Simulation summary

Crystal, Space group, System, Method, Remark, Result, measured
FSG (SiOF) with 7 at.% F (modeled as Si36F8O68), -, "one Ar atom, lowest-energy solute site in one amorphous cell, centred 3.44 Å from the nearest atom of the solute-free host, minimum solute–host separation r(Ar–O) = 3.45 Å", r2SCAN+rVV10, not checked against measurements; the glass is a bond-switching model, "solution energy (relative to the free gas, negative if bound) -0.24 eV; zero-point energy correction to the solution energy 0.01 eV", -
bare monoclinic HfO2(-111), -, "one impact of a neutral 25 eV Ne atom, incident along the normal, aimed at a point 0.1 Å from the highest Hf atom, on a line that passes 1.69 Å from O at the top and 0.10 Å from Hf 0.9 Å below the top, slab at 0 K", r2SCAN molecular dynamics, "one trajectory, not a mean", "maximum depth reached by the incident Ne (zero at the highest slab atom, positive into the slab) -0.38 angstrom; minimum projectile–Hf distance along the trajectory 1.31 angstrom; minimum projectile–O distance along the trajectory 1.85 angstrom; largest recoil energy imparted to any one oxygen atom of the target 0.81 eV; largest recoil energy imparted to any one hafnium atom of the target 7.65 eV", -
clean (0001) surface of ruthenium, -, "reaction [C2H5O]* + MoO2Cl2 → Cl* + [C2H5O]MoO2Cl* at a full inhibitor layer of ethanol (bound by EtOH → C2H5O* + ½ H2; 5.7 per nm²), less one molecule per cell,, supercell area 1.57 nm², p_gas = 10 Pa", transition-state theory on rev-vdW-DF2//r2SCAN+rVV10, "not checked against measurements; the adsorbed precursor is ionized, so this holds only at about one per cell; with estimated vibrations", "log10 of the site-normalised forward rate (s⁻¹) at 400 °C, reverse step neglected 4.2", -
Al3Ta, I4/mmm, "(101) surface, outer planes as cut: Al/Ta/Al/Al at depths of 0.0/0.9/1.8/2.6 Å, axes: 3.8 × 3.8 × 8.6 Å", RPBE//rev-vdW-DF2, not checked against measurements, work function Φ 4.37 eV, "Al3Ta (phase not stated): work function 3 eV (1500 K, approximate)"
pristine (110) facet of Mo, -, "ordered monolayer of the thiol C10H5F17S (R-SH → RS* + ½ H2, R = 1H,1H,2H,2H-perfluorodecyl), 1-molecule cell, 2.38 molecules/nm²", rev-vdW-DF2, not checked against measurements, energy change per molecule on reaction of the gas with the uncoated surface (negative if energy is released) -3.18 eV; reaction energy per unit area relative to the uncoated surface and gas-phase molecules (negative = favorable) -7.6 eV/nm²; substrate work function before coating 4.83 eV, -
O-site N dopant in amorphous InGaZnO (In/Ga/Zn = 5/1/6), -, "charge -1, as a nitride ion, with N bonded to Zn at 1.99 Å, In at 2.06 Å, Zn at 2.12 Å, In at 2.13 Å, Zn at 2.50 Å", r2SCAN meta-GGA, a learned potential made the glass, "ω_max of the defect (harmonic, host fixed) 651 1/cm; net Bader charge of that nitrogen atom -1.53 e", -
a-InGaZnO4, -, "O atom (bonded to 2 Ga and 1 Zn; 3.71 Å from the defect) at an O vacancy (charge 0; the missing O was bonded to 2 Ga and 1 Zn; nearest metals Ga at 1.6 Å, Ga at 1.6 Å, Zn at 2.0 Å, Zn at 3.8 Å and In at 3.8 Å)", LAK on r2SCAN geometries, such values missed their lab check; a learned potential made the glass, ¹⁷O quadrupole coupling C_Q (eQV_zz/h) 4.49 MHz, -
pseudomorphic palladium on platinum (100), -, -, RPBE, the same calculation in r2SCAN+rVV10 missed its lab check on wetting; this method wrongly makes the bulk metal magnetic, per-atom energy of deposited monolayer 1 relative to the unstrained bulk metal (negative if the film wets the substrate) -0.20 eV; differential formation energy per atom of monolayer 2 (reference: unstrained bulk metal) -0.01 eV; differential formation energy per atom of monolayer 3 (reference: unstrained bulk metal) 0.02 eV; areal energy cost of depositing the first monolayer from the bulk metal (negative if favorable) -0.40 J m-2, -
gaseous ZrCpF3, -, name: (cyclopentadienyl)trifluorozirconium, ωB97M-V without VV10//ωB97X-D3(BJ), -, total dipole moment 3.37 D, -
the gas-phase protolysis Ir(acac)(cod) + N2H4 → Ir(NH2NH)(cod) + Hacac, -, "Hacac: acetylacetone (enol), acac: acetylacetonate, cod: 1,5-cyclooctadiene", ωB97X-D3(BJ), -, r_Ir–N (new bond in product 1) 2.01 angstrom; Mayer bond order of the new Ir-N bond in the first product 1.26; partial atomic charge (Hirshfeld) on Ir in product 1 0.14 e; length of the new hydrogen–oxygen bond in the second reaction product 1.01 angstrom; Mayer bond order of the second product's new hydrogen–oxygen bond 0.86, -
α-cristobalite SiO2 cut along the (101) plane and hydroxylated to 4.9 Q³ Si–OH groups per nm², -, "etch step (*CH2)SiF2(CH3) + HCl(g) → *CH3 + SiClF2(CH3)(g) (HCl breaking the last Si-C back bond), A_cell = 1.63 nm²", r2SCAN+rVV10, -, "HOMO level of the slab before the etch step (E_vac = 0) -8.06 eV; pre-reaction lowest unoccupied energy level of the slab with respect to vacuum -1.51 eV; Δμ_⊥ per cell (initial surface → TS, outward positive) -0.22 e Å", -
an isolated pair of neutral In and Xe atoms, -, "lowest electronic state found, spin-unrestricted", scalar-relativistic r2SCAN, -, number of excess majority-spin electrons at a distance of 0.9 Å 1; number of excess majority-spin electrons at a distance of 1 Å 1; number of excess majority-spin electrons at a distance of 1.1 Å 1; number of excess majority-spin electrons at a distance of 1.2 Å 1; number of excess majority-spin electrons at a distance of 1.3 Å 1; number of excess majority-spin electrons at a distance of 1.4 Å 1, -
ZrO2 (Pca2₁) doped with Ge at 6.25% of the cation sublattice, -, "cell and ions relaxed to zero stress, single Zr30Ge2O64 SQS cell", r2SCAN+rVV10, -, density (ρ) 5.990 g/cm3; effective frequency of the polar phonons 290 1/cm, -
gaseous SnH2Me2⁻, -, "doublet, anion of: dihydridodimethyltin", ωB97X-D3(BJ), the ion is at best metastable, Hirshfeld charge q(Sn) -0.01 e; least positive Hirshfeld partial charge on a single terminal hydrogen at the tin center -0.20 e; maximum Hirshfeld charge among terminal H ligands on the Sn center -0.17 e; minimum Hirshfeld partial charge on any one CH3 ligand -0.34 e; most positive Hirshfeld ligand charge q(CH3) -0.29 e; Hirshfeld spin population on the Sn atom 0.52, -
InF3 (01-12) surface, -, "reaction In* + 3 F* + 2 HBr(g) → In vacancy + InFBr2(g) + 2 HF(g) at a top In atom (originally bonded to 6 F), 1.17 nm² slab cell", r2SCAN+rVV10, this method missed its lab check on which materials etch, overall energy of reaction per atom etched 3.36 eV, -
reaction In(CF3)2(g) + e⁻ → In(CF3)⁻(g) + CF3(g), -, -, ωB97M-V//ωB97X-D3(BJ), not checked against measurements, 0 K thermochemical limit for the reaction 0.16 eV, -
cubic diamond (carbon), -, "substitutional As impurity next to a substitutional N impurity (AsC–NC), lowest-energy configuration for each charge state", r2SCAN meta-GGA, the pair may not be bound, "lowest principal value of the force dipole tensor at defect charge q = +2, Fermi level at the top of the valence band (positive when it dilates the crystal) 28.9 eV; intermediate principal double-force moment of the defect (elastic dipole, positive = expansive), charge +2, Fermi level at the top of the valence band 32.2 eV; elastic dipole tensor, max. principal value (q = +2, E_F at VBM, > 0 for expansion) 32.2 eV", -
SiH4/r-GeO2(110) (clean), -, "intact molecule, surface coverage 0.93 nm^-2", RPBE-D3//r2SCAN+rVV10, "not checked against measurements; depends on the slab's thickness; at best metastable, as a reacted form is lower in r2SCAN+rVV10", "electronic adsorption energy ΔE_ads, exothermic negative -0.36 eV", -
"GaN(10-10), with one F on each top Ga and one H on each top N", -, "band of the Ga-F stretch of F bonded to Ga (6 modes per cell), 1.0 nm² cell", DFT (PBEsol), -, mean harmonic wavenumber weighted by IR intensity 635 1/cm, -
transition state in the aqueous cleavage of the Ge-Si bond of Ge(SiH3)(OH)2-SiH3 (a cluster model of SiGe) by water (helped by HF), -, "3 further explicit waters, etchant at 1 mol/L, direct path with no adduct; at this point: Ge-O forms, Ge-Si breaks and H transfer", ωB97M-V/SMD//B3LYP-D4, -, bond order (Wiberg) of the Ge–Si linkage to the departing fragment 0.10; IAO charge on the central Ge atom 1.29 e; IAO partial charge of the leaving silicon atom -0.28 e; Wiberg bond index (WBI) for the incipient Ge–O bond 0.67, -
non-crystalline Al2O3 with 7.2 surface OH groups per square nanometer, -, "reaction C6H13S* + H2 → HexSH + H* at a full inhibitor layer of hexanethiol (bound by HexSH + OH* → C6H13S* + H2O; 4.5 per nm²), supercell area 1.11 nm², p_gas = 10 Pa", transition-state theory on r2SCAN+rVV10, this method missed its lab check on layers' densities and losses; an upper limit; one patch of a glass that a learned potential made; the slab has a lower form, log10 of the reaction probability at 250 °C -18.8, -
pristine CoSi2(111) terminated by a complete Si–Co–Si triple layer, -, "C atom (bonded to 3 H and Al; one of 2 alike) of intact adsorbed AlMe2(OiPr), adsorption density 0.91 nm⁻²", RPBE ΔSCF on r2SCAN+rVV10 geometries, "its lab check passed, but had no case like this; at best metastable, as a reacted form is lower", "C 1s core-level binding energy (CLBE, Fermi-level reference, aligned to one measured peak) 282.77 eV", -
gas-phase reaction Al(N(CH3)2)Br2 → AlBr2 + N(CH3)2, -, -, r2SCAN-D4//PBE0-D3(BJ), not checked against measurements, enthalpy of reaction at 298 K 351.7 kJ mol⁻¹, -
TiF3 adsorbed on Si-terminated C54-TiSi2(111), -, -, r2SCAN+rVV10//rev-vdW-DF2, the same calculation in rev-vdW-DF2 missed its lab check, "adsorbate binding energy (negative = attractive) -1.78 eV; E_f [reference phases: Ti(s), HF(g), H2(g)] -5.26 eV", -